Simulation summary

Calculations on the reaction Hf(CH3NCH2)(N(CH3)2)2(Cp)* → Hf(N(CH3)2)2(Cp)* + CH3NCH2* on Hf/N-terminated HfN(100) with rev-vdW-DF2 (remark: this method puts whole depositions too far uphill) yield a reaction energy at infinite separation of the adsorbed species of 0.05 eV.

Calculations on the etch step *NbF4 + *F → NbF5(g) (the Nb is an adatom, and takes F from the terrace) on Nb(110) with 0.8 F per nm² on its terrace (1.23 nm² cell) with rev-vdW-DF2//r²SCAN+rVV10 (remark: not checked against measurements; the product is barely a minimum) yield a reaction energy to the adsorbed products, before desorption of 0.73 eV and a desorption energy of the volatile product of 2.65 eV.

Calculations on Ir(cod)* + O* ⟶ Ir(cyclo[CH2CH2CHCHCH2CHCHCH])* + OH* over iridium(100) (cod: 1,5-cyclooctadiene) with rev-vdW-DF2 (remark: this method puts whole depositions too far uphill) yield a reaction energy at infinite separation of the adsorbed species of -0.10 eV.

Calculations on HCOOH* dissociation into HCO* and OH* on Mo(321) with 2.7 preadsorbed CH2CHCH2 per nm² (1.11 nm² cell) with RPBE//rev-vdW-DF2 (remark: not checked against measurements) yield a reaction energy at infinite separation of the adsorbed species of -1.28 eV.

Calculations on dissociation of surface-bound cyclo[CH(SiI2)CHCHCHCH] into cyclo[CH(SiI)CHCHCHCH]* and I* on Mo5Si3(110) terminated by Si with RPBE//rev-vdW-DF2 (remark: not checked against measurements; a bond is so stretched that an adsorbate may be little more than its pieces) yield a reaction energy at infinite separation of the adsorbed species of -0.40 eV.

Calculations on the SiH2Cl2* → SiHCl2* + H* step on Ni-terminated δ-Ni2Si(100), indexed with b < a < c, at an Cl precoverage of 5.7 nm⁻² (1.05 nm² cell) with optB88-vdW//rev-vdW-DF2 (remark: not checked against measurements; the layer rearranges into a higher form than its reference, and a lower one may exist) yield a reaction energy at infinite separation of the adsorbed species of -0.16 eV.

With r²SCAN+rVV10, we obtain for the reaction Ti-O + NH3 → Ti-NH2 + H-O of one molecule with one Ti-O bond in TiSi2O6 glass (mean over 3 typical bonds) (remark: this method missed its lab check on reaction energies; a learned potential made the glass; the search is unsure in glasses with a metal; at some sites the attacked bond doesn't fully break) an energy of the product minus that of the free molecule plus the empty glass of 0.31 eV.

With RPBE//r²SCAN+rVV10, we obtain for the reaction CH2* → CH* + H* (decomposition of an adsorbed fragment; the group's H moves to a surface Ge atom that is three or more bonds from its site) bridging neighbouring atoms of two dimers in one row (Ge and Ge) on Ge-capped Si(001)-(2×1) surface, otherwise clean (2.36 nm² cell) (remark: not checked against measurements; the surface rearranged as it relaxed) a reaction energy (to the product, at the best site found) of 0.28 eV.